DFT results

Crystal  System  Method  Result
gaseous ZnCl2(CO)  name: carbonyldichlorozinc  ωB97M-V//ωB97X-D3(BJ)  weight of Cl-centered 3p orbitals in the vertical-ionization hole orbital 97 %; RMS radius of the orbital vacated by vertical ionization 2.3 Å
gaseous WFCl5  name: pentachlorofluorotungsten  ωB97M-V//ωB97X-D3(BJ)  weight of Cl-centered 3p orbitals in the vertical-ionization hole orbital 100 %; RMS radius of the orbital vacated by vertical ionization 2.3 Å
gaseous PbCl4  name: lead tetrachloride  ωB97M-V//ωB97X-D3(BJ)  weight of Cl-centered 3p orbitals in the vertical-ionization hole orbital 99 %; RMS radius of the orbital vacated by vertical ionization 1.7 Å
gaseous YCl3(PH3)  name: trichloro(phosphine)yttrium  ωB97M-V//ωB97X-D3(BJ)  weight of Cl-centered 3p orbitals in the vertical-ionization hole orbital 100 %; RMS radius of the orbital vacated by vertical ionization 2.6 Å
gaseous Si(CF3)Cl3  name: trichloro(trifluoromethyl)silane  ωB97M-V//ωB97X-D3(BJ)  weight of Cl-centered 3p orbitals in the vertical-ionization hole orbital 46 %; weight of F-centered 2p orbitals in the vertical-ionization hole orbital 26 %; weight of C-centered 2p orbitals in the vertical-ionization hole orbital 13 %; weight of C-centered 2s orbitals in the vertical-ionization hole orbital 7 %; fraction of the vertically ionized orbital outside the occupied free-atom shells 4 %; RMS radius of the orbital vacated by vertical ionization 2.1 Å
gaseous B(SiCl3)Cl2  name: dichloro(trichlorosilyl)borane  ωB97M-V//ωB97X-D3(BJ)  weight of Cl-centered 3p orbitals in the vertical-ionization hole orbital 69 %; weight of B-centered 2p orbitals in the vertical-ionization hole orbital 10 %; weight of Si-centered 3p orbitals in the vertical-ionization hole orbital 8 %; weight of B-centered 2s orbitals in the vertical-ionization hole orbital 6 %; fraction of the vertically ionized orbital outside the occupied free-atom shells 5 %; RMS radius of the orbital vacated by vertical ionization 2.3 Å
gaseous PtCl(CO)  name: carbonylchloroplatinum  ωB97M-V//ωB97X-D3(BJ)  weight of Cl-centered 3p orbitals in the vertical-ionization hole orbital 69 %; weight of Pt-centered 5d orbitals in the vertical-ionization hole orbital 23 %; RMS radius of the orbital vacated by vertical ionization 1.8 Å
gaseous AsF2Cl  name: chlorodifluoroarsine  ωB97M-V//ωB97X-D3(BJ)  weight of Cl-centered 3p orbitals in the vertical-ionization hole orbital 44 %; weight of As-centered 4s orbitals in the vertical-ionization hole orbital 18 %; weight of As-centered 4p orbitals in the vertical-ionization hole orbital 18 %; weight of F-centered 2p orbitals in the vertical-ionization hole orbital 18 %; RMS radius of the orbital vacated by vertical ionization 1.8 Å
gaseous AuCl(NH3)  name: amminechlorogold  ωB97M-V//ωB97X-D3(BJ)  weight of Cl-centered 3p orbitals in the vertical-ionization hole orbital 75 %; weight of Au-centered 5d orbitals in the vertical-ionization hole orbital 23 %; RMS radius of the orbital vacated by vertical ionization 1.6 Å
gaseous ReO2Cl3  name: trichlorodioxorhenium  ωB97M-V//ωB97X-D3(BJ)  weight of Cl-centered 3p orbitals in the vertical-ionization hole orbital 98 %; RMS radius of the orbital vacated by vertical ionization 2.0 Å
gaseous CuCl2  name: copper dichloride  ωB97M-V//ωB97X-D3(BJ)  weight of Cl-centered 3p orbitals in the vertical-ionization hole orbital 77 %; weight of Cu-centered 3d orbitals in the vertical-ionization hole orbital 22 %; RMS radius of the orbital vacated by vertical ionization 2.0 Å
gaseous NF2Cl  name: chlorodifluoroamine  ωB97M-V//ωB97X-D3(BJ)  weight of Cl-centered 3p orbitals in the vertical-ionization hole orbital 40 %; weight of N-centered 2p orbitals in the vertical-ionization hole orbital 28 %; weight of F-centered 2p orbitals in the vertical-ionization hole orbital 20 %; weight of N-centered 2s orbitals in the vertical-ionization hole orbital 11 %; RMS radius of the orbital vacated by vertical ionization 1.5 Å
gaseous NiCl2(NH3)  name: amminedichloronickel  ωB97M-V//ωB97X-D3(BJ)  weight of Cl-centered 3p orbitals in the vertical-ionization hole orbital 68 %; weight of Ni-centered 3d orbitals in the vertical-ionization hole orbital 32 %; RMS radius of the orbital vacated by vertical ionization 2.0 Å
gaseous ZrCl4(thf)  name: tetrachloro(tetrahydrofuran)zirconium  ωB97M-V//ωB97X-D3(BJ)  weight of Cl-centered 3p orbitals in the vertical-ionization hole orbital 98 %; RMS radius of the orbital vacated by vertical ionization 2.2 Å
gaseous GeMe3Cl  name: chlorotrimethylgermane  ωB97M-V//ωB97X-D3(BJ)  weight of Cl-centered 3p orbitals in the vertical-ionization hole orbital 44 %; weight of C-centered 2p orbitals in the vertical-ionization hole orbital 41 %; weight of Ge-centered 4p orbitals in the vertical-ionization hole orbital 6 %; weight of H-centered 1s orbitals in the vertical-ionization hole orbital 4 %; RMS radius of the orbital vacated by vertical ionization 2.1 Å
gaseous ZrFCl3  name: trichlorofluorozirconium  ωB97M-V//ωB97X-D3(BJ)  weight of Cl-centered 3p orbitals in the vertical-ionization hole orbital 100 %; RMS radius of the orbital vacated by vertical ionization 2.4 Å